Calculated properties

Calculations on the (112) face of cobalt disilicide (unreconstructed fluorite lattice, miscut from (111), terraces capped by a whole Si-Co-Si triple layer, second most favourable edge in PBEsol with chemical potentials halfway between their limits, 5-coordinate Si as the most undercoordinated atom, bulk stoichiometry preserved) with r²SCAN+rVV10 on rescaled PBEsol geometries (remark: not checked against measurements) yield a vacuum work function of 4.97 eV.